Computed values

An atomically thin sheet of 4H-AgI in P6<sub>3</sub>mc (3L) was studied in HSE06+D3, where its mean distance to the nearest neighbour equals 2.868 Å, its height between the outermost atoms equals 18.84 Å and its mean spacing of the layers equals 7.389 Å.
Within r2SCAN meta-GGA, a (100)-oriented surface of Fe<sub>2</sub>Co<sub>5</sub>Si in Pbam (d<sub>slab</sub> = 12.0 Å) is found to have a work function of 4.22 eV.
A (10-11)-oriented surface of LaYO<sub>3</sub> in P6/mmm (d<sub>slab</sub> = 12.1 Å) was studied in DFT (PBEsol), where its theoretical smallest direct gap equals 2.181 eV.
Within r2SCAN meta-GGA, a neutral missing Ge atom (V<sub>Ge</sub>) (site 5 of 7) in Sn<sub>3</sub>Ge<sub>7</sub>Si<sub>2</sub> in Cm (periodic cell with 36 atoms) is found to have a density of states within about 0.4 eV of the Fermi level of 0.176 states/eV per atom.
In incorporated on the Al sublattice (In<sub>Al</sub>) in Ni<sub>4</sub>AlGe in Pmc2<sub>1</sub> (1 in every 4 substituted) was studied in rev-vdW-DF2, where its density of states within about 0.4 eV of the Fermi level equals 0.540 states/eV per atom.
Within DFT-LDA, a neutral missing Hf atom (V<sub>Hf</sub>) (3-fold site) in Hf<sub>3</sub>AlC<sub>2</sub> MAX phase (36-atom supercell, elemental reference states) (remark: doubtful: it includes the strain energy of another functional's geometry) is found to have a formation energy of 5.96 eV.
A (10-10) slab of Y<sub>6</sub>MnSn<sub>2</sub> (approximately 14 Å thick, indexed in the ordered unit cell, with Ge on the outermost Sn sites) was studied in DFT (PBEsol), where its net magnetic moment equals 0.00 μB/atom.
Within DFT (PBEsol), a (11-20)-oriented surface of Rb<sub>2</sub>KAt<sub>3</sub> in P-3m1 (d<sub>slab</sub> = 10.4 Å) is found to have a surface energy of 0.16 J/m2.
Within DFT (PBEsol), a neutral La-on-Ga antisite (La<sub>Ga</sub>) in rhombohedral perovskite LaGaO<sub>3</sub> (30-atom supercell, elemental reference states) is found to have a formation energy of -0.07 eV.
The (0001) surface of Ag6Al in R-3 (4.7 Å film) was studied in r2SCAN meta-GGA (remark: doubtful), where its density of states within about 0.2 eV of the Fermi level equals 0.304 states/eV per atom.
Within HISS, Cr<sub>2</sub>NiB<sub>2</sub> in P4/mbm (remark: doubtful: the run may have ended in a false, metastable or unconverged electronic or spin state) is found to have a density of states within about 0.4 eV of the Fermi level of 0.244 states/eV per atom.
A (100)-oriented surface of AgIn<sub>8</sub> in I4/mmm (d<sub>slab</sub> = 19.6 Å) was studied in r2SCAN meta-GGA, where its theoretical band gap equals 0.00 eV.
Within DFT-LDA, neutral interstitial Sb (Sb<sub>i</sub>) in LaNiSb<sub>2</sub> in P4/nmm (periodic cell with 32 atoms) is found to have a density of states within about 0.4 eV of the Fermi level of 0.502 states/eV per atom.
Within DFT (PBEsol), LaPd<sub>2</sub>SbP in P4/nmm is found to have a lowest optical phonon at the zone centre (negative if imaginary) of 38.19 cm⁻¹.
Within r2SCAN+rVV10, V substituting for Cr in MgCoCrS4 in Imma (1 in 4) is found to have a substitution energy of -0.13 eV.
Se incorporated on the Te sublattice (Se<sub>Te</sub>) (next to 3 Ca and 3 La) in CaLa<sub>3</sub>Te<sub>4</sub> in P6<sub>3</sub>/mmc (dopant: Se, 12.5%) was studied in r2SCAN meta-GGA, where its lattice constant a equals 4.481 Å, its lattice constant c equals 30.61 Å, its mean distance from the doped site to its 6 nearest neighbours equals 3.097 Å and its change in volume per atom equals -2.321 %.
Within r2SCAN meta-GGA, a (0001) film of Ti2VMo2 (about 14 Å thick (on the ordered crystal's own axes), with Hf for the outermost Ti) is found to have a work function of 3.07 eV.
TiAgF<sub>6</sub> in P-1 was studied in N12-SX, where its theoretical gap between filled and empty levels equals 2.560 eV and its largest spin moment on one atom equals 0.727 μB.
Within r2SCAN meta-GGA, a (110)-oriented surface of MgPtPdGe in F-43m (d<sub>slab</sub> = 6.6 Å) is found to have a mean distance to the nearest neighbour of 2.626 Å, a distance between the film's outermost nuclei of 4.870 Å and a shortest distance between two atoms of 2.552 Å.
Within optPBE-vdW, Sb incorporated on the Sn sublattice (Sb<sub>Sn</sub>) (11-fold site) in LaRhSn<sub>5</sub> in P4/mmm (1 in every 20 substituted) (remark: doubtful: the cells may differ in a second way, such as a distortion that only some of them made, so their differences needn't come from the stated change) is found to have a density of states within about 0.4 eV of the Fermi level of 0.465 states/eV per atom.
A sheet of ZrSn3Se8 in P2/m (1 layer) was studied in DFT-LDA (remark: doubtful: it includes the strain energy of another functional's geometry), where its formation energy equals -0.50 eV/atom.
ordered Mg<sub>0.5</sub>Cd<sub>0.5</sub>S in P-4m2 was studied in DFT-LDA, where its theoretical band gap equals 1.84 eV.
ordered CuI<sub>0.5</sub>Cl<sub>0.5</sub> in P-4m2 was studied in r2SCAN meta-GGA, where its density equals 5.193 g/cm³, its mean distance to the nearest neighbour equals 2.423 Å, its mean distance from I to its 4 nearest neighbours equals 2.575 Å and its mean distance from Cl to its 4 nearest neighbours equals 2.372 Å.
Within r2SCAN meta-GGA, a (010)-oriented surface of PtNiGe<sub>2</sub> in P2<sub>1</sub>/m (d<sub>slab</sub> = 5.4 Å) is found to have a surface energy of 1.41 J/m2.